{"compound": "HfRh2Al5", "space_group": "I4/mmm", "method": "optPBE-vdW", "remark": "doubtful: it includes the strain energy of another functional's geometry", "enthalpy of formation [eV per atom]": -0.7}
{"compound": "modified-fluorite ruthenium(IV) oxide", "system": "Cu-for-Ru substitution, site fraction 1/8", "method": "r2SCAN+SOC", "substitutional energy [eV]": 2.0}
{"compound": "Ti4ZnN2", "space_group": "Cmcm", "system": "neutral interstitial C atom, 42-atom cell, chemical potentials of the pure elements", "method": "r2SCAN meta-GGA", "formation energy E_f [eV]": 1.1}
{"compound": "SrZn11", "space_group": "I41/amd", "system": "Ag substituting for Zn (site 3 of 3), 1 in 22", "method": "r2SCAN+D4+SOC", "remark": "doubtful: it includes the strain energy of another functional's geometry", "substitutional energy [eV]": 0.1}
{"compound": "ordered HfSb0.25As0.5P0.25(11-20)", "space_group": "P-6m2", "system": "film thickness 7.5 Å", "method": "HSE06 hybrid DFT", "WF [eV]": 4.1}
{"compound": "Mn3ZnC", "space_group": "Pm-3m", "system": "P-for-C substitution, dopant: P, 14.3%", "method": "DFT (PBEsol)", "unit-cell edge length a [angstrom]": 3.831, "mean dopant-site bond length (CN = 6) [angstrom]": 2.106, "change in cell volume per atom [%]": 3.912}
{"compound": "Nb3AsSe3", "space_group": "P6_3/m", "system": "Sn-for-As substitution, site fraction 1/4", "method": "DFT (PBEsol)", "density of states within about 0.4 eV of the Fermi energy [states/eV per atom]": 0.439}
{"compound": "Cu3In(100)", "space_group": "I4/mmm", "system": "film thickness 5.7 Å", "method": "HSE06 hybrid DFT", "calculated bandgap [eV]": 0.0}
{"compound": "La2ScAlO6", "space_group": "P2_1/c", "method": "HISS", "calculated largest spacing between adjacent energy levels near the Fermi level [eV]": 6.693, "calculated HOMO-LUMO gap [eV]": 6.693}
{"compound": "CuIn2Se3Cl", "space_group": "Cm", "method": "DFT (PBEsol)", "remark": "doubtful: the gap is so narrow that the bands may be inverted", "average electron effective mass [m_e]": 0.12}
{"compound": "ordered Ti5Ta0.5Nb0.5", "space_group": "C2/m", "method": "r2SCAN meta-GGA", "average volume per atom [Å3/atom]": 17}
{"compound": "Mg5Ag4Cu", "space_group": "P4/mmm", "system": "neutral Ag vacancy (8-fold site), 40-atom cell, chemical potentials of the pure elements", "method": "r2SCAN meta-GGA", "formation energy E_f [eV]": 0.8}
{"compound": "CrNi7", "space_group": "Fm-3m", "system": "Co-for-Ni substitution (next to 12 Ni), site fraction 1/28", "method": "r2SCAN meta-GGA", "substitutional energy [eV]": -0.2}
{"compound": "Ca2Ag2CuNi7", "space_group": "Pm", "method": "r2SCAN meta-GGA", "enthalpy of formation [eV per atom]": 0.0}
{"compound": "IrRh5Pt4", "space_group": "P4/mmm", "method": "DFT (PBEsol)", "density of states within about 0.4 eV of the Fermi energy [states/eV per atom]": 1.463}
{"compound": "In5SnSb3Te", "space_group": "P1", "system": "Mg-for-In substitution (site 5 of 5), site fraction 1/15", "method": "HSE06 hybrid DFT", "remark": "doubtful: it includes the strain energy of another functional's geometry", "substitutional energy [eV]": 0.0}
{"compound": "Ba2HgSb2(100)", "space_group": "Cmc2_1", "system": "film thickness 9.7 Å", "method": "GAM", "remark": "doubtful: it includes the strain energy of another functional's geometry", "E_surf [J m-2]": 0.4}
{"compound": "ScHf2NbO8", "space_group": "C2", "system": "F-for-O substitution (4-fold site), site fraction 1/16", "method": "DFT-LDA", "net μ_spin per cell [Bohr magnetons]": 1, "largest local spin magnetic moment μ_spin [Bohr magnetons]": 0.603}
{"compound": "Cs2TaBr6(110)", "space_group": "Fm-3m", "system": "film thickness 15.1 Å", "method": "DFT (PBEsol)", "calculated bandgap [eV]": 0.0}
{"compound": "Nb4GaC2", "space_group": "R-3m", "system": "neutral Ga on the C site, 28-atom cell, chemical potentials of the pure elements", "method": "DFT (PBEsol)", "formation energy E_f [eV]": 5.0}
{"compound": "molybdenum diphosphide", "space_group": "Cmc2_1", "system": "Cd-for-Mo substitution, site fraction 1/12", "method": "r2SCAN meta-GGA", "unit-cell edge length a [angstrom]": 3.188, "lattice parameter b [angstrom]": 11.28, "lattice parameter c [angstrom]": 5.035, "mean dopant-site bond length (CN = 7) [angstrom]": 2.663, "change in cell volume per atom [%]": 2.223}
{"compound": "Ba2MgAl2As4(010)", "space_group": "C2/m", "system": "film thickness 4.0 Å", "method": "HSE06 hybrid DFT", "remark": "doubtful: it includes the strain energy of another functional's geometry", "E_surf [J m-2]": 0.5}
{"compound": "BaLaTi2O6", "space_group": "P4/mmm", "system": "neutral O vacancy (site 2 of 3), 30-atom cell, from the pure elements", "method": "DFT (PBEsol)", "formation energy E_f [eV]": 5.6}
{"compound": "AuAsTe", "system": "(010) film, about 8 Å thick (on the ordered crystal's own axes), with Bi for the outermost As", "method": "rVV10", "calculated bandgap [eV]": 0.0}